Simulation summary

Task: estimate the r2SCAN result for Re2NaKO8 [C2/m, no. 12].
Answer: electron mass (at 16° from a) 4.0 m_e, electron mass (at 16° from the normal to the ab plane) 6.7 m_e and electron mass (along b) 7.5 m_e

Task: estimate the r2SCAN result for InPdBa [C2/m, no. 12].
Answer: formation energy -0.69 eV/atom

Task: estimate the r²SCAN+U shifted to the HSE06 gap result for CrGdSO6 [P-31c, no. 163].
Answer: refractive index at long wavelengths 1.97, electronic permittivity 3.88, refractive index at 589 nm 2.00, birefringence at long wavelengths 0.076, birefringence at 589 nm 0.084 and Abbe number 41

Task: estimate the r²SCAN+rVV10 result for the 121Sb Mössbauer resonance in BiCdSb [C2/m, no. 12].
Answer: isomer shift against InSb (Sb) -1.97 mm/s, quadrupole coupling (Sb) -1.42 mm/s, field gradient Vzz (Sb) 3.24 ×10²¹ V/m² and field gradient's asymmetry (Sb) 0.95

Task: estimate the r2SCAN result for TaSrNa5P4 [Cc, no. 9].
Answer: quadrupole coupling size (Ta) 379 MHz and highest NQR line (Ta) 80.2 MHz

Q: What does r2SCAN give for In4Ni2Mg3 [C2/m, no. 12]?
A: The volume is 20.0 Å³/atom.

Q: What does r2SCAN give for TiNbMn4 [R3m]?
A: The quadrupole coupling size (Nb) is 17.1 MHz and the highest NQR line (Nb) is 2.86 MHz.

Task: estimate the r²SCAN+rVV10 result for MgSrBaP2 [Cmc2_1, no. 36].
Answer: calculated least direct gap 1.62 eV

Task: estimate the r2SCAN result for Mo8Ta3 [C2/m, no. 12].
Answer: permittivity at 633 nm (ε1) -2.2 and permittivity at 633 nm (ε2) 28

Task: estimate the r2SCAN result for Zn4Pb2Ba4B14O31 [P1, no. 1].
Answer: hole mass (at 14° from the normal to the ac plane) 0.94 m_e and hole mass (at 11° from a) 5.9 m_e

Q: What does HSE06 give for Sr10N5Br4Cl [R-3m, no. 166]?
A: The calculated band gap with spin-orbit coupling is 2.89 eV.

Task: estimate the r2SCAN result for Ga4Cu3CoY2 [P-4m2, no. 115].
Answer: mean Bader basin volume (Y) 15.8 Å³, mean Bader basin volume (Co) 15.7 Å³, mean Bader basin volume (Cu) 16.6 Å³ and mean Bader basin volume (Ga) 17.5 Å³